Computed values

With HSE06, we obtain for Na3LiSe2 (P-4m2) a calculated direct band gap of 3.21 eV, a calculated E<sub>g</sub> (with SOC) of 3.08 eV and a calculated SOC-corrected minimum direct gap of 3.08 eV.
Calculations on VO2(M1) (P21/c) with HSE06 yield a calculated direct band gap of 2.15 eV.
Calculations on Ba6ZrS8 (Fm-3m) with HSE06 yield a calculated direct band gap of 3.16 eV and a calculated E<sub>g</sub> (with SOC) of 3.12 eV.
Calculations on K3Cd2OsO6 (C2/m) with HSE06 yield a calculated direct band gap of 2.45 eV.
Calculations on CrFeGaTi (F-43m, #216) with HSE06 yield a calculated direct band gap of 1.92 eV.
Calculations on WO2F2 (Pmc21) with HSE06 yield a calculated direct band gap of 4.80 eV, a calculated E<sub>g</sub> (with SOC) of 3.76 eV and a calculated SOC-corrected minimum direct gap of 4.77 eV.
With HSE06, we obtain for CoSb<sub>2</sub>Se<sub>4</sub> (C2/m, #12) a calculated direct band gap of 1.49 eV and a calculated E<sub>g</sub> (with SOC) of 1.26 eV.
With HSE06, we obtain for K5ScO4 (Pmmn) a calculated direct band gap of 3.62 eV and a calculated E<sub>g</sub> (with SOC) of 3.62 eV.
Calculations on MgIrO4 (Pnc2) with HSE06 yield a calculated direct band gap of 0.90 eV.
With HSE06, we obtain for BaNa<sub>2</sub>OTe (P4/mmm, #123) a calculated direct band gap of 2.51 eV, a calculated E<sub>g</sub> (with SOC) of 2.42 eV and a calculated SOC-corrected minimum direct gap of 2.42 eV.
With HSE06, we obtain for AgCoF<sub>4</sub> (Cmmm, #65) a calculated direct band gap of 2.23 eV.
With HSE06, we obtain for C<sub>6</sub>H<sub>6</sub>AgLiN<sub>4</sub> (P2<sub>1</sub>/c, #14) a calculated direct band gap of 4.56 eV and a calculated E<sub>g</sub> (with SOC) of 4.52 eV.
With HSE06, we obtain for Bi<sub>4</sub>O<sub>11</sub>Ta<sub>2</sub> (P-1, #2) a calculated direct band gap of 4.08 eV, a calculated E<sub>g</sub> (with SOC) of 3.65 eV and a calculated SOC-corrected minimum direct gap of 3.69 eV.
With HSE06, we obtain for BiK<sub>2</sub>Se<sub>4</sub>Sm (P2/m, #10) (remark: 4f levels left out) a calculated direct band gap of 2.56 eV.
Calculations on FeO<sub>8</sub>P<sub>2</sub>Sr (P-1, #2) with HSE06 yield a calculated direct band gap of 1.34 eV.
Calculations on C<sub>6</sub>H<sub>18</sub>Cl<sub>2</sub>CoN<sub>18</sub>O<sub>4</sub> (P1, #1) with HSE06 yield a calculated direct band gap of 4.15 eV.
With HSE06, we obtain for Li<sub>7</sub>P<sub>3</sub>S<sub>11</sub> (P-1, #2) a calculated direct band gap of 3.74 eV and a calculated E<sub>g</sub> (with SOC) of 3.70 eV.
With HSE06, we obtain for Mg<sub>2</sub>Mn<sub>2</sub>O<sub>9</sub>Ta<sub>2</sub> (P-3c1, #165) a calculated direct band gap of 4.56 eV and a calculated E<sub>g</sub> (with SOC) of 4.28 eV.
Calculations on B<sub>12</sub>GdH<sub>12</sub> (Cc, #9) with HSE06 yield a calculated direct band gap of 0.89 eV.
With HSE06, we obtain for BrI<sub>2</sub>KSr (Cmcm, #63) a calculated direct band gap of 4.91 eV, a calculated E<sub>g</sub> (with SOC) of 4.55 eV and a calculated SOC-corrected minimum direct gap of 4.68 eV.
With HSE06, we obtain for Br<sub>8</sub>KSbSr<sub>2</sub> (P2/m, #10) a calculated direct band gap of 3.27 eV, a calculated E<sub>g</sub> (with SOC) of 3.15 eV and a calculated SOC-corrected minimum direct gap of 3.15 eV.
Calculations on In<sub>3</sub>Se<sub>8</sub>Tl<sub>3</sub>U (R-3m, #166) with r2SCAN+rVV10 yield a calculated direct band gap of 0.19 eV and a calculated E<sub>g</sub> (with SOC) of 0.00 eV.
Calculations on half-Heusler TiPtSn (F-43m) with r2SCAN yield a calculated direct band gap of 1.67 eV and a calculated E<sub>g</sub> (with SOC) of 0.87 eV.
Calculations on O<sub>6</sub>RuSnSr<sub>2</sub> (Fm-3m, #225) with HSE06 yield a calculated direct band gap of 1.40 eV.
Calculations on hilgardite-3A (Ca<sub>2</sub>B<sub>5</sub>O<sub>9</sub>Cl·H<sub>2</sub>O) with r2SCAN yield a calculated direct band gap of 6.04 eV.
Calculations on HfO<sub>6</sub>Si<sub>2</sub> (C2/c, #15) with HSE06 yield a calculated direct band gap of 7.52 eV, a calculated E<sub>g</sub> (with SOC) of 7.43 eV and a calculated SOC-corrected minimum direct gap of 7.52 eV.
With HSE06, we obtain for O<sub>2</sub>STb<sub>2</sub> (P-3m1, #164) (remark: 4f levels left out) a calculated direct band gap of 4.37 eV.
With HSE06, we obtain for Cu2Fe3V(PO4)6 (P1) a calculated direct band gap of 2.41 eV.
Calculations on Ga<sub>4</sub>MgS<sub>7</sub> (Pmn2<sub>1</sub>, #31) with HSE06 yield a calculated direct band gap of 3.51 eV and a calculated E<sub>g</sub> (with SOC) of 3.44 eV.
Calculations on Li<sub>2</sub>Mg<sub>2</sub>O<sub>12</sub>S<sub>3</sub> (Pbcn, #60) with HSE06 yield a calculated direct band gap of 7.77 eV and a calculated E<sub>g</sub> (with SOC) of 7.77 eV.
Calculations on Ca<sub>4</sub>P<sub>2</sub>Se (Fd-3m, #227) with r2SCAN+rVV10 yield a calculated direct band gap of 1.59 eV.
With HSE06, we obtain for TlLa3O6 (Cmc21) a calculated direct band gap of 3.27 eV, a calculated E<sub>g</sub> (with SOC) of 3.13 eV and a calculated SOC-corrected minimum direct gap of 3.28 eV.